tetragonal MgTi₂In₄ [I4/mmm, No. 139] by r2SCAN => shortest Mg–In bond length 2.94 Å, shortest Ti–In bond length 2.94 Å
orthorhombic Ba₁₂Cu₅In [Immm, No. 71] by r2SCAN => Cu–Cu nearest-neighbor distance 2.43 Å, shortest Ba–Cu bond length 3.29 Å, shortest Ba–In bond length 3.75 Å
orthorhombic FrLiAm₂O₄ [Cmcm, No. 63] by r2SCAN => shortest Li–O bond length 1.98 Å, shortest Am–O bond length 2.30 Å, shortest Fr–O bond length 3.21 Å
tetragonal La₅Co₂Pd [I4/mcm, No. 140] by r2SCAN => Co–Co nearest-neighbor distance 2.88 Å, shortest La–Co bond length 2.89 Å, shortest La–Pd bond length 3.29 Å
tetragonal YTa₂Ru₃ [P4/mmm, No. 123] by r2SCAN => shortest Ta–Ru bond length 2.63 Å, shortest Y–Ru bond length 3.09 Å
orthorhombic Ti₂NbB₄ [Immm, No. 71] by r2SCAN => B–B nearest-neighbor distance 1.79 Å, shortest Ti–B bond length 2.33 Å, shortest Nb–B bond length 2.43 Å
monoclinic RbMgNiCl₆ [C2, No. 5] by r2SCAN+U+rVV10 => shortest Ni–Cl bond length 2.25 Å, shortest Mg–Cl bond length 2.41 Å, shortest Rb–Cl bond length 3.22 Å
trigonal KRuIO₆ [P312, No. 149] by r2SCAN => shortest I–O bond length 1.92 Å, shortest Ru–O bond length 1.98 Å, shortest K–O bond length 2.75 Å
Mg7Rh3 [C2/m] by r2SCAN => shortest Mg–Rh bond length 2.59 Å
orthorhombic Sr₂InSn₅ [Immm, No. 71] by r2SCAN => shortest In–Sn bond length 3.10 Å, Sn–Sn nearest-neighbor distance 3.14 Å, Sr–Sr nearest-neighbor distance 3.33 Å
orthorhombic RhIr₅Al₆ [Cmmm, No. 65] by r2SCAN => shortest Ir–Al bond length 2.58 Å, shortest Rh–Al bond length 2.58 Å
Na2CeAcS4 [P2/m] by r2SCAN+rVV10 => shortest Ce–S bond length 2.87 Å, shortest Na–S bond length 2.95 Å, shortest Ac–S bond length 2.96 Å
tau-Mo₂Co₂₁B₆ by r2SCAN => shortest Co–B bond length 2.06 Å, Co–Co nearest-neighbor distance 2.32 Å, shortest Mo–Co bond length 2.38 Å
rhombohedral ScAu₄ZnAl₂ [R3̄m, No. 166] by r2SCAN => shortest Au–Al bond length 2.64 Å, shortest Au–Zn bond length 2.68 Å, shortest Sc–Au bond length 2.88 Å
orthorhombic VCr₂ [Cmcm, No. 63] by r2SCAN => Cr–Cr nearest-neighbor distance 2.53 Å, shortest V–Cr bond length 2.54 Å
orthorhombic Ca₂IrSi [Amm2, No. 38] by r2SCAN => shortest Ir–Si bond length 2.30 Å, shortest Ca–Si bond length 3.02 Å, shortest Ca–Ir bond length 3.03 Å
tetragonal Pd₄Cu₅Ag [P4/mmm, No. 123] by r2SCAN => shortest Pd–Cu bond length 2.56 Å, shortest Cu–Ag bond length 2.65 Å
monoclinic C₄H₉ClN₂ [C2/c, No. 15] by r2SCAN+rVV10 => shortest H–N bond length 1.02 Å, shortest C–H bond length 1.08 Å, shortest C–N bond length 1.32 Å, shortest H–Cl bond length 2.24 Å
tetragonal SrPd₄P₂ [P4₂/mnm, No. 136] by r2SCAN => shortest Pd–P bond length 2.42 Å, shortest Sr–P bond length 3.10 Å
hexagonal Pd₃Cu [P6₃/mmc, No. 194] by r2SCAN => Pd–Pd nearest-neighbor distance 2.67 Å, shortest Pd–Cu bond length 2.70 Å
tetragonal Mg₂Pd [I4/mcm, No. 140] by r2SCAN => shortest Mg–Pd bond length 2.72 Å
monoclinic Na₃ThTi₂Te₆ [C2/m, No. 12] by r2SCAN+rVV10 => shortest Ti–Te bond length 2.88 Å, shortest Na–Te bond length 3.09 Å, shortest Th–Te bond length 3.09 Å
T′-Nd2CuO4 [I4/mmm] by r2SCAN+U => shortest Cu–O bond length 1.98 Å, shortest Nd–O bond length 2.33 Å
tetragonal Ba₂MgPd₄Sb₃ [P4̄m2, No. 115] by r2SCAN => shortest Mg–Pd bond length 2.71 Å, shortest Pd–Sb bond length 2.71 Å, shortest Ba–Pd bond length 3.53 Å
monoclinic BaPtAuSb₂ [P2₁/m, No. 11] by r2SCAN+rVV10 => shortest Pt–Sb bond length 2.70 Å, shortest Au–Sb bond length 2.75 Å, shortest Ba–Pt bond length 3.28 Å
Mn3Co4As [I4/mmm] by r2SCAN => shortest Co–As bond length 2.46 Å, shortest Mn–Co bond length 2.46 Å
tetragonal Ca₂Mg₅Zn₂Al [P4/mbm, No. 127] by r2SCAN => shortest Mg–Zn bond length 2.74 Å, shortest Ca–Zn bond length 2.98 Å, shortest Mg–Al bond length 3.13 Å
Ni8Pt2Si [C2/m] by r2SCAN => shortest Ni–Si bond length 2.40 Å, Ni–Ni nearest-neighbor distance 2.42 Å, shortest Ni–Pt bond length 2.50 Å
cubic Rb₂KIrF₆ [Fm3̄m, No. 225] by r2SCAN => shortest Ir–F bond length 2.01 Å, shortest K–F bond length 2.47 Å, shortest Rb–F bond length 3.17 Å
monoclinic Y₂Ag₃BiS₆ [C2/m, No. 12] by r2SCAN => shortest Ag–S bond length 2.74 Å, shortest Y–S bond length 2.75 Å, shortest Bi–S bond length 2.81 Å
tetragonal Mo₂Pt [I4₁/amd, No. 141] by r2SCAN => Mo–Mo nearest-neighbor distance 2.75 Å, Pt–Pt nearest-neighbor distance 2.75 Å
tetragonal Sc₃MgAl₁₂ [P4/mmm, No. 123] by r2SCAN => Al–Al nearest-neighbor distance 2.89 Å, shortest Mg–Al bond length 2.89 Å, shortest Sc–Al bond length 2.89 Å